Calculated properties

TS of the protolysis GaF3(g) + HCl(g) → GaClF2(g) + HF(g), singlet reaction channel by ωB97X-D3(BJ) → magnitude of the imaginary wavenumber 544 1/cm, Hirshfeld charge of the first reactant fragment -0.13 e
the transition state of the gas-phase reaction HfCl4 + SiH(OSiH3)3 → HfHCl3 + SiCl(OSiH3)3, singlet path; second reactant: a molecular model of a hydride; surface modeled: silica by ωB97X-D3(BJ) (remark: another of the model's groups binds in the highest saddle, which may lie too low) → magnitude of the imaginary wavenumber 74 1/cm, Hf–Si distance for the extra bond between the two reactants 2.83 Å, Mayer bond order of the additional Hf–Si bond between the two reactants 0.19, Hf–O distance for the extra bond between the two reactants 2.26 Å, Mayer bond order of the additional Hf–O bond between the two reactants 0.36, Hirshfeld charge of the first reactant fragment -0.04 e
transition state for the gas-phase abstraction reaction RuF5 + H → RuF4 + HF, quintet path by ωB97X-D3(BJ) → magnitude of the imaginary wavenumber 349 1/cm, Ru–H distance for the extra bond between the two reactants 1.86 Å, Mayer bond order of the additional Ru–H bond between the two reactants 0.45, Hirshfeld charge of the first reactant fragment -0.15 e, net spin population (α − β) on the first reactant moiety 3.52
transition state for gas-phase addition of CH3OH to CrO2Cl2 to form CrO(CH3O)(OH)Cl2, singlet reaction channel by ωB97X-D3(BJ) → magnitude of the imaginary wavenumber 1155 1/cm, Hirshfeld charge of the first reactant fragment -0.03 e
the transition state of the gas-phase reaction MoOCl4 + Si(OOH)(OSiH3)3 → MoO(OOSi(OSiH3)3)Cl3 + HCl, singlet path; second reactant: a molecular model of a hydroperoxide; surface modeled: silica by ωB97X-D3(BJ) → magnitude of the imaginary wavenumber 795 1/cm, Hirshfeld charge of the first reactant fragment 0.05 e
TS of the protolysis MoOCl3(g) + HI(g) → MoOCl2I(g) + HCl(g), on the doublet surface by ωB97X-D3(BJ) → magnitude of the imaginary wavenumber 642 1/cm, Hirshfeld charge of the first reactant fragment -0.14 e, net spin population (α − β) on the first reactant moiety 0.98
transition state for the insertion reaction SiH3N(CH3)2 + SiCl2 → CH3N(CH3)SiH2SiHCl2 in the gas phase, singlet reaction channel by ωB97X-D3(BJ) → magnitude of the imaginary wavenumber 328 1/cm, Hirshfeld charge of the first reactant fragment 0.14 e
transition state for the gas-phase ligand-exchange reaction MoI4 + SiH2Cl2 → MoClI3 + SiH2ClI, triplet PES by ωB97X-D3(BJ) → magnitude of the imaginary wavenumber 122 1/cm, Hirshfeld charge of the first reactant fragment 0.10 e, net spin population (α − β) on the first reactant moiety 1.93
transition state for the gas-phase ligand-exchange reaction BBr3 + SiH2Cl2 → BBr2Cl + SiH2BrCl, singlet reaction channel by ωB97X-D3(BJ) → magnitude of the imaginary wavenumber 146 1/cm, Hirshfeld charge of the first reactant fragment -0.13 e
transition structure for gas-phase silyl-group transfer between RhCl(CO)2 and Si2Cl6 to form Rh(SiCl3)(CO)2 and SiCl4, singlet PES, step 1/2 by ωB97X-D3(BJ) → magnitude of the imaginary wavenumber 119 1/cm, Rh–Si distance for the extra bond between the two reactants 2.68 Å, Mayer bond order of the additional Rh–Si bond between the two reactants 0.26, Rh–Cl distance for the extra bond between the two reactants 2.54 Å, Mayer bond order of the additional Rh–Cl bond between the two reactants 0.39, Hirshfeld charge of the first reactant fragment 0.01 e
transition state of the gas-phase reaction Ru(C2H5)Cp(CO)2 + Si(OH)(NH2)3 → Ru(OSi(NH2)3)(C2H5)(CO)2 + CpH, singlet path; second reactant: a molecular model of a silanol on nitride; surface modeled: silicon nitride by ωB97X-D3(BJ) (remark: another of the model's groups binds in the highest saddle, which may lie too low) → magnitude of the imaginary wavenumber 1374 1/cm, Ru–N distance for the extra bond between the two reactants 2.17 Å, Mayer bond order of the additional Ru–N bond between the two reactants 0.39, Hirshfeld charge of the first reactant fragment -0.06 e
transition state for gas-phase addition of H2 to MoO2Cl2 to form MoH(O)(OH)Cl2, singlet reaction channel by ωB97X-D3(BJ) → magnitude of the imaginary wavenumber 1744 1/cm, Mo–H distance for the extra bond between the two reactants 1.86 Å, Mayer bond order of the additional Mo–H bond between the two reactants 0.25, Hirshfeld charge of the first reactant fragment -0.08 e
transition state of the gas-phase oxidative addition Rh(Me-amd)(CO) + H2O → RhH(Me-amd)(OH)(CO), singlet path; Me-amd: N,N'-dimethylacetamidinate by ωB97X-D3(BJ) → magnitude of the imaginary wavenumber 1000 1/cm, Hirshfeld charge of the first reactant fragment 0.19 e
transition state of the gas-phase silylation Ru(dmpd)2 + SiH4 → Ru(SiH3)(dmpd) + Hdmpd, singlet path; Hdmpd: 2,4-dimethyl-1,3-pentadiene, dmpd: 2,4-dimethylpentadienyl by ωB97X-D3(BJ) → magnitude of the imaginary wavenumber 720 1/cm, Ru–H distance for the extra bond between the two reactants 1.59 Å, Mayer bond order of the additional Ru–H bond between the two reactants 0.47, C–Si distance for the extra bond between the two reactants 2.62 Å, Mayer bond order of the additional C–Si bond between the two reactants 0.17, Hirshfeld charge of the first reactant fragment 0.17 e
transition state for the gas-phase ligand-exchange reaction CuCl + Si2H6 → CuH + SiH3SiH2Cl, singlet reaction channel by ωB97X-D3(BJ) → magnitude of the imaginary wavenumber 152 1/cm, Cu–Si distance for the extra bond between the two reactants 2.29 Å, Mayer bond order of the additional Cu–Si bond between the two reactants 0.61, Hirshfeld charge of the first reactant fragment 0.08 e
transition state of the gas-phase reaction Hf(CH3)2Cp2 + Si(NH2)4 → Hf(NHSi(NH2)3)(CH3)Cp2 + CH4, singlet path; second reactant: a molecular model of an amino group; surface modeled: silicon nitride by ωB97X-D3(BJ) → magnitude of the imaginary wavenumber 1370 1/cm, Hf–H distance for the extra bond between the two reactants 2.14 Å, Mayer bond order of the additional Hf–H bond between the two reactants 0.21, Hirshfeld charge of the first reactant fragment 0.03 e